Simulation summary

Within r2SCAN, an H that isn't a hydroxyl's at interstitial H (charge 0; with a neutral H atom or a hole on O) in melt-quenched amorphous InGaZnO<sub>4</sub> (quench rate 3 K/ps) (remark: a learned potential made the glass; such forms are almost never the stable ones; most sites ionize in HSE06) is found to have an isotropic ¹H hyperfine coupling (mean over the 5 sites where it's bonded to 2 Zn) of 804 MHz.

A surface N atom (bonded to 2 H and Si, and to Mo of the adsorbate; 0.1 Å above the adsorbate-free surface's top heavy atom; one of 2 alike) beside reacted MoO2Cl2 (split into Cl2MoO (on N) and O (on Si)) on NH<sub>2</sub>/H-terminated Si(100)-(2×1) (one of each per dimer, all NH<sub>2</sub> on the same side of the dimer row) (0.85 nm⁻² coverage) was studied in r2SCAN on r2SCAN+rVV10 geometries (remark: other products may be lower), where its Bader charge of N (ground state) equals -1.56 e, its Bader charge of N (with the core hole, counting its charge) equals -1.46 e and its range of the initial-state N 1s shifts over the like atoms (highest less lowest) equals 0.13 eV.

Within ωB97M-V/C-PCM//B3LYP-D4, the aqueous cleavage of the Si-O bond of Si(SiH3)3-OH (a cluster model of silicon) by F⁻ (3 further explicit waters, etchant at 1 mol/L, associative path) (remark: this method missed its lab check) is found to have a Gibbs energy of the reactant complex relative to the separated reactants (25 °C) of 19.4 kJ/mol, a Gibbs energy of the first transition state relative to the separated reactants (Si-F forms, 25 °C) of 39.5 kJ/mol, a Gibbs energy of the intermediate relative to the separated reactants (adduct, 25 °C) of 31.7 kJ/mol, a Gibbs energy of the second transition state relative to the separated reactants (Si-O breaks and 2 H transfers, 25 °C) of 76.1 kJ/mol and a Gibbs energy of the product complex relative to the separated reactants (25 °C) of 31.9 kJ/mol.

Within r2SCAN, P substituting for Mo at the coincidence interface of tetragonal MoSi2(110) with Ti-terminated TiN(111) (one solute atom per 0.71 nm², matched at 4:9 surface cells, rotated by 0.1°, TiN strained by 0.9% and 0.6%) (remark: not checked against measurements; an idealized interface, with no sites tried inside the TiN; the conductor would break within itself first) is found to have a free-surface segregation energy from a substitutional site in bulk MoSi2 (negative if bound) (solute on the TiN fracture surface) of -6.54 eV.

Within r2SCAN + SOC + Boltzmann transport with a constant mean free path, YPdSi (yttrium palladium silicide) (Pmmn) (structure optimized with r2SCAN, axes chosen so that b > c > a) (remark: the same calculation in r2SCAN missed its lab check; a component's sign depends on the scattering that is assumed; so anisotropic that a polycrystal's value can lie far from the mean) is found to have an ordinary weak-field Hall coefficient at 295 K (negative if electron-like) (field along a) of -0.957 ×10⁻¹⁰ m³/C, an ordinary weak-field Hall coefficient at 295 K (negative if electron-like) (field along b) of 9.17 ×10⁻¹⁰ m³/C, an ordinary weak-field Hall coefficient at 295 K (negative if electron-like) (field along c) of 3.87 ×10⁻¹⁰ m³/C and an ordinary weak-field Hall coefficient at 295 K (negative if electron-like) (averaged over directions) of 4.03 ×10⁻¹⁰ m³/C.

Within r2SCAN+rVV10, Mo(NMe2)4 adsorbed on Ru(0001), with a quarter layer of O in hcp hollows (2×2) (coverage 0.99 × 10¹⁴ cm⁻², molecular state) (remark: partly dissociated, with a bond stretched by over 18%) is found to have a deformation energy of the surface of 0.43 eV, a deformation energy of the adsorbate of 3.56 eV, an interaction energy of the deformed adsorbate and surface of -7.34 eV and a nonlocal dispersion term of the adsorption energy of -1.55 eV.

Within r2SCAN, antipolar Pbca-HfO<sub>2</sub> with 3.12% O-site vacancies that are not charge-compensated (Hf<sub>32</sub>O<sub>62</sub> periodic cell, no epitaxial constraint, relaxed lattice) (remark: not checked against measurements) is found to have a shortest edge of the pseudocubic cell of 5.005 Å, a middle edge of the pseudocubic cell of 5.044 Å and a longest edge of the pseudocubic cell of 5.230 Å.

Potassium in an interstitial position (K<sub>i</sub>) in α-quartz SiO<sub>2</sub> (P3<sub>2</sub>21) (most stable configuration on the diffusion path) was studied in HSE06 (remark: depends on the cell's size; not checked against measurements), where its relaxation volume (charge +1, Fermi level at the valence band top) equals 31.1 Å³ and its relaxation volume (charge +1, Fermi level at the conduction band bottom) equals 47.9 Å³.

Within vdW-DF2, HfCl4 adsorbed on Mo(110), with half a layer of O in threefold hollows (2×1) (coverage 0.89 per nm², intact) (remark: at best metastable, as a reacted form is lower in r2SCAN+rVV10) is found to have a shortest bond from adsorbate Hf to surface O of 2.23 Å.

The reaction NH3(g) → N(surface) + 3/2 H2(g) on bare Cu(111) following nitrogen adsorption, 9.1 × 10¹⁴ cm⁻² N added (A = 0.66 nm² per surface cell) was studied in rev-vdW-DF2//r2SCAN+rVV10 (remark: r2SCAN+rVV10 missed its lab check; a rebuilt layer, which a real surface needn't reach), where its mean reaction energy (from zero up to this coverage) equals 1.78 eV.

A titanium-for-silicon substitution (Ti<sub>Si</sub>) in β-Si<sub>3</sub>N<sub>4</sub> was studied in r2SCAN with HSE06 band edges (remark: the carriers may be the host's own; a charge may not be stable; this method missed its lab check), where its lowest stable charge equals -2 e.

the product complex of the gas-phase reaction Hf(CH3)2Cp2 + HOSiH2OSiH2OH → Hf(OSiH2OSiH2OH)(CH3)2Cp + CpH (singlet; second reactant: a molecular model of a pair of neighbouring silanols; surface modeled: silica) was studied in r2SCAN-D4//ωB97X-D3(BJ) (remark: not checked against measurements), where its enthalpy at 298 K relative to the separated reactants equals -53.2 kJ/mol.

the reaction cyclo[CH2CH2CH2CHCH]* → cyclo[CH2CH2CHCHCH]* + H* on Al-terminated γ-TiAl(110) was studied in harmonic transition-state theory on r2SCAN+rVV10//rev-vdW-DF2 (remark: the same calculation in rev-vdW-DF2 missed its lab check on barriers; the slab's lower magnetic state isn't used), where its log10 of the forward rate constant in s⁻¹ (200 °C) equals 0.7, its log10 of the forward rate constant in s⁻¹ (300 °C) equals 2.7, its log10 of the forward rate constant in s⁻¹ (400 °C) equals 4.1, its log10 of the backward rate constant in s⁻¹ (300 °C, per site at unit coverages) equals 2.2 and its log10 of the reaction probability per collision from the gas (300 °C) equals -8.9.

Within r2SCAN, a tin-for-cerium substitution (Sn<sub>Ce</sub>) in fluorite CeO<sub>2</sub> (remark: this charge state isn't settled) is found to have a distance from the Sn atom to its nearest neighbour, O (charge +4) of 2.07 Å, a displacement of the Sn atom from the lattice site (charge +4) of 0.45 Å, a distance from the Sn atom to its nearest neighbour, O (charge +3) of 2.07 Å, a displacement of the Sn atom from the lattice site (charge +3) of 0.44 Å, a distance from the Sn atom to its nearest neighbour, O (charge +2) of 2.08 Å and a displacement of the Sn atom from the lattice site (charge +2) of 0.35 Å.

GaN with 8.33% cation-site Sb doping in the layered-hexagonal (h-BN-type) phase, layers held planar (fully relaxed, single Ga<sub>44</sub>Sb<sub>4</sub>N<sub>48</sub> SQS) was studied in r2SCAN (remark: not checked against measurements), where its lattice constant a equals 3.364 Å and its lattice constant c equals 4.794 Å.

the gas-phase reaction SnMe4 + H2O → SnMe3(OH) + CH4 was studied in ωB97M-V//PBE0-D3(BJ) (remark: not checked against measurements; the barrier from the reactants' complex may be much higher), where its activation enthalpy at 298 K (one step, from separated reactants) equals 140.1 kJ/mol, its Gibbs energy of activation at 298 K and 1 bar (one step, from separated reactants) equals 180 kJ/mol, its Gibbs energy of activation at 500 K and 1 bar (one step, from separated reactants) equals 206 kJ/mol and its Gibbs energy of activation at 700 K and 1 bar (one step, from separated reactants) equals 231 kJ/mol.